Simulation summary

At the GAM level, the (010) surface plane of orthorhombic ZrGe [Cmcm] (15.1 Å film) shows an average DOS within approximately ±0.2 eV of the Fermi level of 0.587 states/eV per atom.
At the PBEsol+DMFT level, gallium incorporated on the silicon sublattice (next to 6 Ti) in trigonal WTi$_5$C$_4$Si$_2$ [P3m1] (1 in 8) shows a maximum long-time d-shell magnetic moment in the paramagnetic phase of 0.051 μ_B and a highest instantaneous on-site magnetic moment of the d electrons of 1.546 μ_B.
According to r2SCAN meta-GGA, Sr4IrRuO8 [Cmmm] has a mass density of 6.640 g/cc, an average distance from each atom to its closest neighbor of 2.112 angstrom, an a-axis lattice constant of 5.520 angstrom, a b-axis lattice constant of 12.66 angstrom, a lattice constant c of 5.522 angstrom and an average distance from Ru to its 6 nearest neighbors of 1.967 angstrom.
At the DFT (PBEsol) level, the (110) surface plane of tetragonal Pb$_4$CdS$_5$ [I4] (19.4 Å film) shows a specific surface energy of 0.3 J/m2.
According to DFT (PBEsol), the (010) surface of AgSbS2 [Pnma] (9.6 Å film) has an ionization potential of 5.4 eV.
According to HISS, the (110) surface of Tl2Pb2Se3 [C2/m] (4.1 Å film) has a calculated lowest direct band-gap energy E$_{dir}$ of 2.215 eV.
At the DFT (PBEsol) level, orthorhombic Zr$_3$GaN [Cmcm] (remark: without LO-TO splitting) shows a highest-frequency Γ mode without LO–TO splitting of 533 1/cm.
At the HSE06 hybrid DFT level, a (110)-oriented slab of MgTiCuIn (about 11 Å thick, with Sn for the outermost In) shows a net magnetic moment μ of 0.3 μ_B/atom.
At the DFT-LDA level, the (101) surface plane of tetragonal Ir$_4$Cu [I4/m] (12.8 Å film) shows an electron work function of 5.2 eV.
At the DFT (PBEsol) level, the (010) surface plane of monoclinic Cs$_2$Zn$_2$STe$_2$ [C2/m] (11.0 Å film) shows a specific surface energy of 0.3 J/m2.
According to r2SCAN meta-GGA, the (100) surface plane of orthorhombic Sc$_5$Co$_2$In$_4$ [Pbam] (11.2 Å film) has an average distance from each atom to its closest neighbor of 2.676 angstrom, a geometric slab thickness excluding atomic radii of 10.71 angstrom and a shortest interatomic contact of 2.422 angstrom.
According to PBEsol+DMFT, MnPt8 [I4/mmm] has a maximum long-time d-shell magnetic moment in the paramagnetic phase of 3.960 μ_B and a highest instantaneous on-site magnetic moment of the d electrons of 4.064 μ_B.
At the MS-PBEl level, cobalt incorporated on the lithium sublattice (site 1 of 3) in rhombohedral Li$_7$TaO$_6$ [R3] (1 in 14) shows a net spin magnetic moment per cell of 2 μ_B and a maximum local spin moment of 1.939 μ_B.
At the PET-OMAD-S (machine-learned potential) level, Sn substituting for Si in Cu2CdSiSe4 [Pmn21] (1 in 4) shows a ΔE$_{sub}$ of 0.4 eV.
At the r²SCAN+D3(BJ) level, Se substituting for S (site 1 of 2) in AsS [P212121] (1 in 16) shows a ΔE$_{sub}$ of 0.2 eV.
At the r2SCAN meta-GGA level, the (001) surface of Nb10Mo [C2/m] (12.3 Å film) shows a calculated VBM–CBM gap of 0.0 eV.
According to r2SCAN meta-GGA, RbNaHg2Br6 [R-3] (remark: doubtful: it includes the strain energy of another functional's geometry) has an E$_{form}$ of -1.2 eV/atom.
According to HSE06 hybrid DFT, tin incorporated on the silicon sublattice in orthorhombic CaLaGaSi [Amm2] (1 in 7) has an average DOS within approximately ±0.4 eV of the Fermi level of 0.373 states/eV per atom.
According to DFT-LDA, lead incorporated on the aluminum sublattice (next to 3 As and 1 P) in monoclinic Ga$_5$Al$_3$P$_6$As$_2$ [Cm] (1 in 6) (remark: doubtful: it includes the strain energy of another functional's geometry) has a ΔE$_{sub}$ of 2.3 eV.
At the EAM (force field) level, inverse Heusler Fe$_2$CoAl shows a Hill shear modulus of 70.70 GPa, an E$_{Hill}$ of 183.2 GPa, an elastic tensor component C$_{11}$ of 209.4 GPa, an elastic tensor component C$_{12}$ of 119.1 GPa, an elastic tensor component C$_{44}$ of 95.52 GPa and a Poisson's ratio (Hill) of 0.295.
According to SCAN+rVV10, tungsten incorporated on the niobium sublattice in orthorhombic Cs$_5$Nb$_2$S$_4$Cl$_9$ [Immm] (1 in 4) has a net spin magnetic moment per cell of 1.003 μ_B and a maximum local spin moment of 0.189 μ_B.
According to DFT (PBEsol), tetragonal ScRh$_2$CoC [P4/mmm] has an average DOS within approximately ±0.4 eV of the Fermi level of 0.403 states/eV per atom.
According to HSE03, the (001) surface plane of tetragonal Ta$_2$Mn [I4/mmm] (4.8 Å film) has an average DOS within approximately ±0.2 eV of the Fermi level of 0.857 states/eV per atom, a spin polarisation in the vicinity of the Fermi level of 13.76 % and a maximum local spin moment of 1.154 μ_B.
According to DFT-LDA, magnesium incorporated on the calcium sublattice in rhombohedral Ca$_2$PtAl$_3$ [R$\bar{3}$m] (25% Mg) has an average DOS within approximately ±0.4 eV of the Fermi level of 0.438 states/eV per atom.